Relaxed structures from a DFT study of an α-In2Se3-type monolayer of GaInTe3 (Te-Ga-Te-In-Te from the bottom)

They can include metastable forms, forms that only their symmetry keeps from distorting, and reference structures, such as a clean host or a free molecule. Many lattices were held, and may come from another functional.

A free-standing sheet (1 Ga, 1 In and 3 Te atoms), relaxed in r2SCAN+rVV10:
5
Lattice="3.6591 -2.1126 0 3.6591 2.1126 0 0 0 22" pbc="T T F"
Te 5.855 0 7.717
Ga 0.976 0 9.011
Te 3.415 0 10.935
In 5.855 0 12.899
Te 0.976 0 14.438

A free-standing sheet (1 Ga, 1 In and 3 Te atoms), relaxed in r2SCAN+rVV10:
5
Lattice="3.6591 -2.1126 0 3.6591 2.1126 0 0 0 22" pbc="T T F"
Te 5.367 0.845 7.56
Ga 4.147 -1.268 8.903
Te 2.927 0.845 10.597
In 2.927 0.845 13.322
Te 5.367 0.845 14.74

A free-standing sheet (1 Ga, 1 In and 3 Te atoms), relaxed in r2SCAN+rVV10:
5
Lattice="3.6591 -2.1126 0 3.6591 2.1126 0 0 0 22" pbc="T T F"
Te 4.053 -0.422 7.325
Ga 6.486 -0.388 8.519
Te 2.716 1.047 10.99
In 0.702 -0.074 13.043
Te 3.118 -0.163 14.525

A free-standing sheet (1 Ga, 1 In and 3 Te atoms), relaxed in r2SCAN+rVV10:
5
Lattice="3.6591 -2.1126 0 3.6591 2.1126 0 0 0 22" pbc="T T F"
Te 0 0 7.492
Ga 2.439 0 8.679
Te 2.44 0 11.221
In 4.879 0 13.051
Te 0 0 14.557

A free-standing sheet (1 Ga, 1 In and 3 Te atoms), relaxed in r2SCAN+rVV10 with the lattice free:
5
Lattice="3.543 -2.0455 0 3.543 2.0455 0 0 0 22" pbc="T T F"
Te 5.669 0 7.651
Ga 0.945 0 8.994
Te 3.307 0 10.926
In 5.669 0 12.903
Te 0.945 0 14.526

A free-standing sheet (1 Ga, 1 In and 3 Te atoms), relaxed in r2SCAN+rVV10 with the lattice free:
5
Lattice="3.6592 -2.1125 0 3.6592 2.1125 0 0 0 22" pbc="T T F"
Te 0 0 7.492
Ga 2.439 0 8.679
Te 2.44 0 11.221
In 4.879 0 13.051
Te 0 0 14.557

A free-standing sheet (1 Ga, 1 In and 3 Te atoms), relaxed in r2SCAN+rVV10 with the lattice free:
5
Lattice="3.6636 -2.1152 0 3.6636 2.1152 0 0 0 22" pbc="T T F"
Te 2.931 0 7.475
Ga 5.373 0 8.655
Te 5.373 0 11.197
In 2.931 0 13.025
Te 0.488 0 14.526

A free-standing sheet (1 Ga, 1 In and 3 Te atoms), relaxed in r2SCAN+rVV10 with the lattice free:
5
Lattice="3.626 -2.0935 0 3.626 2.0935 0 0 0 22" pbc="T T F"
Te 5.318 0.837 7.544
Ga 4.109 -1.256 8.898
Te 2.901 0.837 10.598
In 2.901 0.837 13.322
Te 5.318 0.837 14.76

A free-standing sheet (1 Ga, 1 In and 3 Te atoms), relaxed in r2SCAN+rVV10 while held at one point of the path of reversal:
5
Lattice="3.6591 -2.1126 0 3.6591 2.1126 0 0 0 22" pbc="T T F"
Te 5.855 0 7.717
Ga 0.976 0 9.013
Te 3.415 0 10.931
In 5.855 0 12.901
Te 0.976 0 14.438

A free-standing sheet (1 Ga, 1 In and 3 Te atoms), relaxed in r2SCAN+rVV10 while held at one point of the path of reversal:
5
Lattice="3.6591 -2.1126 0 3.6591 2.1126 0 0 0 22" pbc="T T F"
Te 2.828 -1.353 7.466
Ga 1.578 0.804 8.669
Te 2.618 0.106 10.894
In 5.629 -0.806 13.266
Te 4.422 1.25 14.705

A free-standing sheet (1 Ga, 1 In and 3 Te atoms), relaxed in r2SCAN:
5
Lattice="3.6805 -2.125 0 3.6805 2.125 0 0 0 22" pbc="T T F"
Te 5.889 0 7.715
Ga 0.981 0 9
Te 3.435 0 10.938
In 5.889 0 12.91
Te 0.981 0 14.436

A free-standing sheet (1 Ga, 1 In and 3 Te atoms), relaxed in r2SCAN:
5
Lattice="3.6805 -2.125 0 3.6805 2.125 0 0 0 22" pbc="T T F"
Te 5.398 0.85 7.561
Ga 4.171 -1.275 8.898
Te 2.944 0.85 10.595
In 2.944 0.85 13.327
Te 5.398 0.85 14.734

A free-standing sheet (1 Ga, 1 In and 3 Te atoms), relaxed in r2SCAN:
5
Lattice="3.6805 -2.125 0 3.6805 2.125 0 0 0 22" pbc="T T F"
Te 4.123 -0.436 7.324
Ga 6.573 -0.405 8.51
Te 2.715 1.085 10.991
In 0.671 -0.078 13.057
Te 3.094 -0.166 14.526

A free-standing sheet (1 Ga, 1 In and 3 Te atoms), relaxed in r2SCAN:
5
Lattice="3.6805 -2.125 0 3.6805 2.125 0 0 0 22" pbc="T T F"
Te 0 0 7.494
Ga 2.453 0 8.675
Te 2.454 0 11.224
In 4.908 0 13.055
Te 0 0 14.552

A free-standing sheet (1 Ga, 1 In and 3 Te atoms), relaxed in r2SCAN:
5
Lattice="3.6805 -2.125 0 3.6805 2.125 0 0 0 22" pbc="T T F"
Te 2.944 0 7.476
Ga 5.398 0 8.652
Te 5.398 0 11.199
In 2.944 0 13.031
Te 0.491 0 14.526

A free-standing sheet (1 Ga, 1 In and 3 Te atoms), relaxed in r2SCAN with the lattice free:
5
Lattice="3.5662 -2.059 0 3.5662 2.059 0 0 0 22" pbc="T T F"
Te 5.706 0 7.652
Ga 0.951 0 8.986
Te 3.328 0 10.926
In 5.706 0 12.918
Te 0.951 0 14.517

A free-standing sheet (1 Ga, 1 In and 3 Te atoms), relaxed in r2SCAN with the lattice free:
5
Lattice="3.6807 -2.1252 0 3.6807 2.1252 0 0 0 22" pbc="T T F"
Te 0.002 0 7.494
Ga 2.455 0 8.675
Te 2.454 0 11.224
In 4.906 0 13.055
Te 7.359 0 14.552

A free-standing sheet (1 Ga, 1 In and 3 Te atoms), relaxed in r2SCAN with the lattice free:
5
Lattice="3.685 -2.1275 0 3.685 2.1275 0 0 0 22" pbc="T T F"
Te 2.948 0 7.479
Ga 5.405 0 8.653
Te 5.405 0 11.2
In 2.948 0 13.03
Te 0.491 0 14.523

A free-standing sheet (1 Ga, 1 In and 3 Te atoms), relaxed in r2SCAN with the lattice free:
5
Lattice="3.6494 -2.107 0 3.6494 2.107 0 0 0 22" pbc="T T F"
Te 5.352 0.843 7.546
Ga 4.136 -1.264 8.893
Te 2.92 0.843 10.596
In 2.92 0.843 13.327
Te 5.352 0.843 14.754

A free-standing sheet (1 Ga, 1 In and 3 Te atoms), relaxed in r2SCAN while held at one point of the path of reversal:
5
Lattice="3.6805 -2.125 0 3.6805 2.125 0 0 0 22" pbc="T T F"
Te 5.889 0 7.715
Ga 0.981 0 9.003
Te 3.435 0 10.934
In 5.889 0 12.913
Te 0.981 0 14.436

A free-standing sheet (1 Ga, 1 In and 3 Te atoms), relaxed in r2SCAN while held at one point of the path of reversal:
5
Lattice="3.6805 -2.125 0 3.6805 2.125 0 0 0 22" pbc="T T F"
Te 2.891 -1.302 7.448
Ga 1.634 0.866 8.641
Te 2.604 0.131 10.886
In 5.628 -0.884 13.3
Te 4.419 1.189 14.725

A free-standing sheet (1 Ga, 1 In and 3 Te atoms), relaxed in PBEsol:
5
Lattice="3.6446 -2.1042 0 3.6446 2.1042 0 0 0 22" pbc="T T F"
Te 5.831 0 7.746
Ga 0.972 0 9.044
Te 3.402 0 10.926
In 5.831 0 12.873
Te 0.972 0 14.412

A free-standing sheet (1 Ga, 1 In and 3 Te atoms), relaxed in PBEsol:
5
Lattice="3.6446 -2.1042 0 3.6446 2.1042 0 0 0 22" pbc="T T F"
Te 5.345 0.842 7.571
Ga 4.13 -1.263 8.916
Te 2.916 0.842 10.575
In 2.916 0.842 13.303
Te 5.345 0.842 14.725

A free-standing sheet (1 Ga, 1 In and 3 Te atoms), relaxed in PBEsol:
5
Lattice="3.6446 -2.1042 0 3.6446 2.1042 0 0 0 22" pbc="T T F"
Te 5.306 0.785 7.428
Ga 4.096 -1.313 8.773
Te 2.921 0.844 10.434
In 2.95 0.894 13.162
Te 5.38 0.894 14.583

A free-standing sheet (1 Ga, 1 In and 3 Te atoms), relaxed in PBEsol:
5
Lattice="3.6446 -2.1042 0 3.6446 2.1042 0 0 0 22" pbc="T T F"
Te 0 0 7.492
Ga 2.43 0 8.687
Te 2.43 0 11.237
In 4.859 0 13.039
Te -0.001 0 14.545

A free-standing sheet (1 Ga, 1 In and 3 Te atoms), relaxed in PBEsol:
5
Lattice="3.6446 -2.1042 0 3.6446 2.1042 0 0 0 22" pbc="T T F"
Te 2.916 0 7.479
Ga 5.345 0 8.67
Te 5.345 0 11.218
In 2.916 0 13.02
Te 0.486 0 14.523

A free-standing sheet (1 Ga, 1 In and 3 Te atoms), relaxed in PBEsol with the lattice free:
5
Lattice="3.5074 -2.025 0 3.5074 2.025 0 0 0 22" pbc="T T F"
Te 5.612 0 7.655
Ga 0.935 0 9.021
Te 3.274 0 10.921
In 5.612 0 12.873
Te 0.935 0 14.531

A free-standing sheet (1 Ga, 1 In and 3 Te atoms), relaxed in PBEsol with the lattice free:
5
Lattice="3.6448 -2.1042 0 3.6448 2.1042 0 0 0 22" pbc="T T F"
Te 0 0 7.491
Ga 2.43 0 8.687
Te 2.431 0 11.237
In 4.859 0 13.039
Te 7.289 0 14.545

A free-standing sheet (1 Ga, 1 In and 3 Te atoms), relaxed in PBEsol with the lattice free:
5
Lattice="3.6511 -2.1079 0 3.6511 2.1079 0 0 0 22" pbc="T T F"
Te 2.921 0 7.483
Ga 5.355 0 8.67
Te 5.355 0 11.219
In 2.921 0 13.019
Te 0.487 0 14.518

A free-standing sheet (1 Ga, 1 In and 3 Te atoms), relaxed in PBEsol with the lattice free:
5
Lattice="3.6083 -2.0832 0 3.6083 2.0832 0 0 0 22" pbc="T T F"
Te 5.292 0.833 7.551
Ga 4.089 -1.25 8.909
Te 2.887 0.833 10.577
In 2.887 0.833 13.304
Te 5.292 0.833 14.749

A free-standing sheet (1 Ga, 1 In and 3 Te atoms), relaxed in PBEsol while held at one point of the path of reversal:
5
Lattice="3.6446 -2.1042 0 3.6446 2.1042 0 0 0 22" pbc="T T F"
Te 5.831 0 7.744
Ga 0.972 0 9.038
Te 3.402 0 10.934
In 5.831 0 12.869
Te 0.972 0 14.414

A free-standing sheet (1 Ga, 1 In and 3 Te atoms), relaxed in PBEsol while held at one point of the path of reversal:
5
Lattice="3.6446 -2.1042 0 3.6446 2.1042 0 0 0 22" pbc="T T F"
Te 2.767 -1.401 7.434
Ga 1.517 0.759 8.644
Te 2.643 0.039 10.824
In 5.646 -0.72 13.131
Te 4.435 1.323 14.58

A free-standing sheet (1 Ga, 1 In and 3 Te atoms), relaxed in LDA:
5
Lattice="3.6099 -2.0842 0 3.6099 2.0842 0 0 0 22" pbc="T T F"
Te 5.776 0 7.767
Ga 0.963 0 9.059
Te 3.369 0 10.936
In 5.776 0 12.838
Te 0.963 0 14.401

A free-standing sheet (1 Ga, 1 In and 3 Te atoms), relaxed in LDA:
5
Lattice="3.6099 -2.0842 0 3.6099 2.0842 0 0 0 22" pbc="T T F"
Te 5.295 0.834 7.594
Ga 4.091 -1.251 8.933
Te 2.888 0.834 10.582
In 2.888 0.834 13.29
Te 5.295 0.834 14.703

A free-standing sheet (1 Ga, 1 In and 3 Te atoms), relaxed in LDA:
5
Lattice="3.6099 -2.0842 0 3.6099 2.0842 0 0 0 22" pbc="T T F"
Te 0.002 0 7.517
Ga 2.408 0 8.702
Te 2.407 0 11.233
In 4.812 0 13.024
Te 7.218 0 14.523

A free-standing sheet (1 Ga, 1 In and 3 Te atoms), relaxed in LDA:
5
Lattice="3.6099 -2.0842 0 3.6099 2.0842 0 0 0 22" pbc="T T F"
Te 2.888 0 7.502
Ga 5.295 0 8.683
Te 5.295 0 11.211
In 2.888 0 13.002
Te 0.481 0 14.499

A free-standing sheet (1 Ga, 1 In and 3 Te atoms), relaxed in LDA with the lattice free:
5
Lattice="3.4781 -2.0081 0 3.4781 2.0081 0 0 0 22" pbc="T T F"
Te 5.565 0 7.679
Ga 0.927 0 9.038
Te 3.246 0 10.921
In 5.565 0 12.856
Te 0.927 0 14.505

A free-standing sheet (1 Ga, 1 In and 3 Te atoms), relaxed in LDA with the lattice free:
5
Lattice="3.6101 -2.0842 0 3.6101 2.0842 0 0 0 22" pbc="T T F"
Te 0 0 7.517
Ga 2.406 0 8.702
Te 2.408 0 11.233
In 4.814 0 13.024
Te 0 0 14.524

A free-standing sheet (1 Ga, 1 In and 3 Te atoms), relaxed in LDA with the lattice free:
5
Lattice="3.6165 -2.088 0 3.6165 2.088 0 0 0 22" pbc="T T F"
Te 2.893 0 7.506
Ga 5.304 0 8.683
Te 5.304 0 11.212
In 2.893 0 13.001
Te 0.482 0 14.495

A free-standing sheet (1 Ga, 1 In and 3 Te atoms), relaxed in LDA with the lattice free:
5
Lattice="3.5739 -2.0634 0 3.5739 2.0634 0 0 0 22" pbc="T T F"
Te 5.242 0.825 7.574
Ga 4.05 -1.238 8.926
Te 2.859 0.825 10.585
In 2.859 0.825 13.291
Te 5.242 0.825 14.727

A free-standing sheet (1 Ga, 1 In and 3 Te atoms), relaxed in LDA while held at one point of the path of reversal:
5
Lattice="3.6099 -2.0842 0 3.6099 2.0842 0 0 0 22" pbc="T T F"
Te 5.776 0 7.767
Ga 0.963 0 9.062
Te 3.369 0 10.929
In 5.776 0 12.842
Te 0.963 0 14.4

A free-standing sheet (1 Ga, 1 In and 3 Te atoms), relaxed in LDA while held at one point of the path of reversal:
5
Lattice="3.6099 -2.0842 0 3.6099 2.0842 0 0 0 22" pbc="T T F"
Te 2.657 -1.504 7.569
Ga 1.421 0.631 8.775
Te 2.654 0.015 10.919
In 5.665 -0.581 13.142
Te 4.45 1.438 14.594

A free-standing sheet (1 Ga, 1 In and 3 Te atoms), loosely relaxed in r2SCAN+rVV10:
5
Lattice="3.6591 -2.1126 0 3.6591 2.1126 0 0 0 22" pbc="T T F"
Te 2.878 -0.002 7.464
Ga 5.317 -0.001 8.647
Te 5.319 0.001 11.187
In 2.881 -0.002 13.02
Te 0.442 -0.002 14.522

A free-standing sheet (3 Ga, 3 In and 9 Te atoms), loosely relaxed in r2SCAN+rVV10:
15
Lattice="10.9772 -6.3377 0 3.6591 2.1126 0 0 0 22" pbc="T T F"
Te 13.195 -3.734 7.437
Te 9.536 -1.622 7.438
Te 5.877 0.49 7.435
Ga 10.772 -3.726 8.626
Ga 7.112 -1.613 8.625
Ga 3.454 0.5 8.623
Te 9.909 -3.909 11.034
Te 6.25 -1.799 11.033
Te 2.59 0.314 11.03
In 13.63 -4.006 13.066
In 9.971 -1.894 13.074
In 6.313 0.218 13.068
Te 8.671 -4.049 14.562
Te 5.01 -1.934 14.561
Te 1.352 0.178 14.557
